According to B2GP-PLYP-D3(BJ)//ωB97X-D3(BJ), the gas-phase dissociative ionization e⁻ + Mo(EtCp)(CO)(NO) → Mo(EtCp)(NO)⁺ + CO + 2 e⁻ (remark: not checked against measurements; the double hybrid and the other functionals disagree) has a thermochemical threshold E_th(0 K) of 9.34 eV.
According to r²SCAN+rVV10, AlCl3 adsorbed on hydroxylated rutile SnO2(110), with 4.7 terminal OH and 4.7 bridging OH per nm² (coverage 0.78 per nm², intact) (remark: a bond of the surface opens) has a shortest Al(adsorbate)-O(surface) bond length of 1.78 Å, a shortest O-H···Cl hydrogen bond length, from surface H to acceptor Cl of 2.00 Å and a largest Al-Cl bond length change, adsorbed minus free molecule of 0.102 Å.
According to HSE06 at r²SCAN's lattice, C on Si's site next to Mg on Si's site in α-quartz SiO2 (P3221) (charge -2, C1 symmetry, local vibrational mode: the 3rd highest of 4, in a phonon gap) (remark: its lab check passed, but had no case like this) has a mode frequency (harmonic) of 956 cm⁻¹.
At the BEEF-vdW on rescaled rev-vdW-DF2 geometries level, C/NiSi2(111) (Si-terminated surface) (carbon in the energetically favored site, area density 2.0 nm⁻²) (remark: the same calculation in rev-vdW-DF2 missed its lab check on pure metals) shows a C adsorption energy relative to gas-phase CH4 − 2 H2 (negative = exothermic) of 3.33 eV.
According to transition-state theory on rev-vdW-DF2//r²SCAN+rVV10, the reaction N-H* + MoOCl4 → N-MoOCl3* + HCl on amorphous Si2N2O surface model with NH2, OH and NH groups at respective areal densities of 1.7, 3.4 and 3.4 nm⁻² (cell footprint 1.18 nm², gas pressure set to 10 Pa) (remark: this method missed its lab check on sticking probabilities; a lower path may exist; its edge-sharing tetrahedra may be unusually reactive; its electronic state is in doubt; one patch of a glass that a learned potential made; other bonds change too; the slab has a lower form; with estimated vibrations) has a decadic logarithm of the rate coefficient in s⁻¹ for reaction out of the adsorbed state at 250 °C of 3.9.
According to RPBE, sulfur atom bound to the bare rhodium(111) surface (1.01/nm² coverage) (remark: the same calculation in r2SCAN+rVV10 missed its lab check) has a binding energy to the surface (negative if bound) of -5.01 eV.
According to PBEsol on r²SCAN+rVV10 geometries, an La_Hf–V_O pair at the 180° domain wall lying in the (010) plane of the polar o-phase (Pca2₁) of Hf0.5Zr0.5O2 (Pbca-type DW (tetragonal-mode reversal, no polar-layer shift), alternating (001) cation planes, charge state +1, complex at (0, 0, 0) and (0.25, -0.25, -0.25) of the nonpolar parent, 3-coordinate O site, 53 Å² of DW per complex, DW migration with O crossing the cation plane) (remark: not checked against measurements) has an E_b of the pristine domain wall (same wall area) of 0.729 eV.
According to rev-vdW-DF2, a supported Pt_3 cluster on bare α-Al2O3(0001) (unreacted adsorbed state) (remark: the same calculation in r2SCAN+rVV10 missed its lab check; the flat form isn't level) has an energy of the heaped or upright form less the flat-lying form of 0.21 eV.
At the r²SCAN+rVV10 on r²SCAN geometries level, interstitial Sb in amorphous Si2N2O (q = +3, E_F = E_g/2 above the VBM, average of the lowest-energy sites of all cells) (remark: not checked against measurements; a learned potential made the glass; the guest binds to a flaw of the glass in some cells) shows an incorporation energy with respect to bulk Sb of 5.75 eV and a formation energy with μ_Sb set to the energy of an isolated Sb atom of 2.96 eV.
According to ωB97M-V//ωB97X-D3(BJ), the gas-phase dissociation Sn(tBu)(NMe2) → Sn(NMe2) + tBu (remark: not checked against measurements) has a BDE at 0 K of 1.91 eV.
According to RPBE//rev-vdW-DF2, the reaction TaNCl* + H* → TaN* + HCl* on N-terminated ε-TaN(10-11) (remark: only an estimate, as no saddle converged; a reactant or product has no intact minimum) has a ΔE‡ from the separately adsorbed reactants of 3.57 eV.
At the r²SCAN ΔSCF level, the V_S-V_S associate in 2H-WS2 (P63/mmc) (2H polytype, at the measured lattice, charge 0, atom: W with 4 S at 2.39 Å and 2 W at 2.83 Å, 2.3 Å from the defect) (remark: such values missed their lab check, which had only other elements) shows a W 4f core-level binding energy shift from the defect-free crystal of -0.13 eV, an initial-state contribution to the W 4f core-level shift relative to the perfect crystal of -0.04 eV and a ΔE_B(W 4f) due to final-state effects (vs. the pristine host) of -0.09 eV.
According to DFT (PBEsol), the fcc Cu(111) / D022 Al3Nb(112) junction (listed from the bottom up, matched at 15:3 surface cells, strained by up to 2.1%, each crystal's close-packed rows turned from the last one's by 11°) (remark: the same calculation in r2SCAN missed its lab check; an idealized interface) has a W_a for Al3Nb over Cu of 3.02 J/m2.
According to transition-state theory on rev-vdW-DF2//r²SCAN+rVV10, the reaction Ru(tmm)(CO)3 → C7H5O3Ru* + H* (by C-H scission; Ru(tmm)(CO)3 = tricarbonyl(trimethylenemethane)ruthenium) at a full inhibitor layer of butanethiol (bound by BuSH → C4H9S* + ½ H2; 5.7 per nm²), less one molecule per cell, on bare Ru(0001) surface (cell footprint 1.57 nm², gas pressure set to 10 Pa) (remark: not checked against measurements; an unconfirmed saddle; with estimated vibrations) has an Arrhenius activation energy for reaction from the adsorbed state (250 °C) of 1.21 eV, a decadic logarithm of the rate coefficient in s⁻¹ for reaction out of the adsorbed state at 250 °C of 0.8, a common logarithm of the rate coefficient for the reverse process (per second) at 250 °C of 5.5 and a decadic logarithm of the reaction probability per incident molecule at 250 °C of -13.5.
At the rev-vdW-DF2 with spin-orbit coupling level, an antiparallel bilayer of SnS2 in AbC AcB stacking (at +2% biaxial strain, sites lettered from the bottom, anions in capitals) (remark: not checked against measurements) shows an electrostatic potential offset Δφ of the upper layer relative to the lower (averaged over atomic positions) of 27.6 mV.
According to harmonic transition-state theory on rev-vdW-DF2, the surface reaction AlH2(N(CH3)3)(ads) → AlH2(ads) + N(CH3)3(ads) on Al3Ta(110) with Al termination (remark: this method missed its lab check on barriers) has a log10(k_1/s⁻¹), forward step, T = 200 °C of 6.5, a log10(k_1/s⁻¹), forward step, T = 300 °C of 7.7, a log10(k_1/s⁻¹), forward step, T = 400 °C of 8.6 and a 300 °C reverse rate constant per site at unit coverages, log10(k/s⁻¹) of 8.1.
According to transition-state theory on HSE06-D3(BJ)//r²SCAN+rVV10, the etch step (*N)2(*NH)Si(OH) + HF(g) → (*N)2(*NH)SiF + H2O(g) (HF replacing OH) on β-Si3N4(0001) with NH2 and NH coverages of 6.0 and 6.0 nm⁻² (computational cell spanning 1.50 nm² in the surface plane) (remark: r2SCAN+rVV10 missed its lab check on barriers) has a log10 of the reaction rate per free site in s⁻¹ from the gas phase at 1 Torr and 250 °C of -8.8, a log10 of the reaction rate per free site in s⁻¹ from the gas phase at 1 Torr and 600 °C of -4.3, a log10 k (k in s⁻¹, reaction from the adsorbed state, 25 °C) of -18.1, a log10 k (k in s⁻¹, reaction from the adsorbed state, 250 °C) of -5.2 and a log10 k (k in s⁻¹, reaction from the adsorbed state, 600 °C) of 1.7.
At the DFT (r2SCAN) level, a Ga atom (neighbours O at 1.80, 1.81 and 1.90 Å; nearest metal Ga at 3.03 Å; 1.95 Å from the defect) with the most spin in its sphere at an O vacancy (charge +1; the missing O was bonded to 2 In and 1 Ga; nearest metals Ga at 2.0 Å, In at 2.3 Å, In at 2.4 Å, Ga at 2.9 Å and In at 3.5 Å) in amorphous InGaO_x (In/Ga = 3/1) (remark: a learned potential made the glass; it may ionize in a larger cell; this form is never the stable one in HSE06) shows an atomic s spin population ρ_s in the PAW sphere of 0.058 electrons, an atomic p spin population (PAW sphere) of 0.058 electrons and a local d spin magnetization in the PAW sphere of 0.005 electrons.
According to DFT (r2SCAN), an O atom (bonded to 1 In, 1 Ga and 1 Zn; 3.39 Å from the defect) at an O vacancy (charge 0; the missing O was bonded to 2 In and 2 Zn; nearest metals In at 1.7 Å, Zn at 1.9 Å, In at 2.1 Å, Zn at 2.1 Å and Ga at 3.4 Å) in reduced-density amorphous InGaZnO4 (ρ = 5.24 g cm⁻³) (remark: not checked against measurements; a learned potential made the glass; with the core hole its sign may differ) has an initial-state oxygen 1s core-electron binding energy minus its mean value in the film without defects of -0.47 eV and an initial-state contribution to the O 1s binding energy shift, referenced to the same atom with no defect present of -0.06 eV.
According to r²SCAN+rVV10, AlMeCl2 adsorbed on bare monoclinic ZrO2(-111) (coverage 0.75 per nm², intact) has a shortest Cl(adsorbate)-Zr(surface) bond length of 2.76 Å, a shortest Al(adsorbate)-O(surface) bond length of 1.75 Å, a largest Al-Cl bond length change, adsorbed minus free molecule of 0.153 Å, a largest Al-C bond length change, adsorbed minus free molecule of 0.009 Å and a largest C-H bond length change, adsorbed minus free molecule of 0.004 Å.
At the r²SCAN-D4//ωB97X-D3(BJ) level, the reactant complex of the gas-phase reaction Hf(CH3O)(MeCp)2(CH3) + Si(OH)(NH2)3 → Hf(OSi(NH2)3)(CH3O)(MeCp)(CH3) + MeCpH (singlet; second reactant: a molecular model of a silanol on nitride; surface modeled: silicon nitride; MeCpH: 1-methylcyclopentadiene) (remark: not checked against measurements) shows an enthalpy relative to the separated reactants at 298 K of -35.7 kJ mol⁻¹.
At the r²SCAN on r²SCAN+rVV10 geometries level, a Ru atom (in C8H10O2Ru; bonded to 6 C, and to Ta of the surface) of the adsorbed product of the step Ru(dmbd)(CO)3 → Ru(dmbd)(CO)2* + CO* (dmbd = 2,3-dimethylbutadiene) on pristine Ta(110) (adsorption density 0.81 nm⁻²) (remark: the product may have lower forms) shows a Ru Bader charge (ground state) of 0.38 e, a final-state Bader charge of Ru, including the core-hole charge of 0.06 e and a ΔN_Bader of the adsorbate (core-hole state minus ground state, overestimates charge transfer) of 0.97.
According to DFT (r2SCAN), breithauptite (NiSb) (remark: not checked against measurements) has a spin-summed Fermi surface area of 30.3 Å⁻², a Fermi velocity averaged over the Fermi surface of 8.52 ×10⁵ m/s and a DOS at E_F of 0.413 states/(eV atom).
According to r²SCAN+rVV10, bis(cyclopentadienyl)ruthenium adsorbed on bare Mo(110) (1.12 nm² cell) (remark: crowded by its periodic images; the adsorbed molecule has a nearly broken bond) has a shortest Ru–Mo distance between the molecule and the surface (Ru in the molecule, Mo in the surface) of 2.43 Å, a shortest C–Mo distance between the molecule and the surface (C in the molecule, Mo in the surface) of 2.30 Å, a maximum adsorption-induced Ru–C bond stretching in the molecule of 67 % and a net Bader charge on the adsorbed molecule of -1.82 e.